DFT results

When trigonal MoSeTe (P3m1) (constrained to the MnSeTe lattice) is calculated with rVV10, the D(E) averaged from about 0.2 eV below to about 0.2 eV above EF is 0.656 states/eV per atom, the average Fermi velocity is 1.722 10⁵ m/s, the polycrystalline shear modulus in the Voigt-Reuss-Hill approximation is 31.43 GPa, the Young's modulus E in the Hill approximation is 79.13 GPa, the elastic modulus C11 is 95.62 GPa and the elastic modulus C12 is 24.31 GPa. When cubic HfRu3C (Pm-3m) (biaxially strained by +1.6% in the (110) plane) is calculated with r²SCAN, the D(E) averaged from about 0.2 eV below to about 0.2 eV above EF is 0.281 states/eV per atom, the strain energy Es is 11.60 meV/atom and the average of the two in-plane principal stresses (tension taken as positive) is 8.540 GPa. When tetragonal RhAu8 (I4/mmm) (-3% [001] uniaxial strain) is calculated with r²SCAN, the D(E) averaged from about 0.2 eV below to about 0.2 eV above EF is 0.522 states/eV per atom, the strain energy Es is 0.991 meV/atom and the tension-positive uniaxial stress is -0.637 GPa. When monoclinic CdBiP (C2) is calculated with BEEF-vdW, the D(E) averaged from about 0.2 eV below to about 0.2 eV above EF is 0.084 states/eV per atom. When hexagonal Hf3Zr3PdSb2 (P-62m) (biaxially strained by +4.5% in the (0001) plane) is calculated with WC, the D(E) averaged from about 0.2 eV below to about 0.2 eV above EF is 0.596 states/eV per atom. We ran MS0 on B1 indium arsenide (constrained to the InP lattice) and found that its D(E) averaged from about 0.2 eV below to about 0.2 eV above EF is 0.481 states/eV per atom and its average Fermi velocity is 9.335 10⁵ m/s. We ran LDA on Ti2Co4GaAl (P4/mmm) and found that its D(E) averaged from about 0.2 eV below to about 0.2 eV above EF is 0.809 states/eV per atom, its degree of spin polarisation around EF is 9.21 % and its largest atomic spin magnetic moment is 0.246 μ_B. We ran LDA on trigonal TiNi2Si6 (P-3m1) (biaxially strained by -1% in the (0001) plane) and found that its D(E) averaged from about 0.2 eV below to about 0.2 eV above EF is 0.397 states/eV per atom. We ran GGA-PBEsol on tetragonal Nb3Ga2 (P4/mbm) (constrained to the Nb3Sn2 lattice) and found that its D(E) averaged from about 0.2 eV below to about 0.2 eV above EF is 0.481 states/eV per atom. We ran HSE on rhombohedral Pd3Se2 (R32) and found that its D(E) averaged from about 0.2 eV below to about 0.2 eV above EF is 0.290 states/eV per atom, its polycrystalline shear modulus in the Voigt-Reuss-Hill approximation is 34.47 GPa, its Young's modulus E in the Hill approximation is 92.19 GPa, its elastic modulus C11 is 145.2 GPa, its elastic modulus C12 is 91.76 GPa and its elastic modulus C13 is 56.42 GPa. We ran GGA-PBEsol on hexagonal CoNi3Si2 (P-6m2) and found that its D(E) averaged from about 0.2 eV below to about 0.2 eV above EF is 0.629 states/eV per atom. We ran HSE on hexagonal LaRu3Ni2 (P6/mmm) and found that its D(E) averaged from about 0.2 eV below to about 0.2 eV above EF is 0.691 states/eV per atom. We ran HSE on tetragonal CoNi8 (I4/mmm) and found that its D(E) averaged from about 0.2 eV below to about 0.2 eV above EF is 0.267 states/eV per atom, its degree of spin polarisation around EF is -27.51 % and its largest atomic spin magnetic moment is 2.167 μ_B. When hexagonal Zr4GaSnC2 (P-6m2) is calculated with GGA-PBEsol, the D(E) averaged from about 0.2 eV below to about 0.2 eV above EF is 0.301 states/eV per atom. We ran HSE on TiNi5Cu2 (I4/mmm) (+0.8% biaxial strain in the (001) plane) and found that its D(E) averaged from about 0.2 eV below to about 0.2 eV above EF is 0.210 states/eV per atom, its strain energy Es is 0.615 meV/atom and its average of the two in-plane principal stresses (tension taken as positive) is 1.133 GPa. When Co3Al4 (I4/mmm) (+1.5% biaxial strain in the (001) plane, other dimensions held) is calculated with r²SCAN, the D(E) averaged from about 0.2 eV below to about 0.2 eV above EF is 0.251 states/eV per atom, the degree of spin polarisation around EF is -4.26 % and the largest atomic spin magnetic moment is 1.575 μ_B.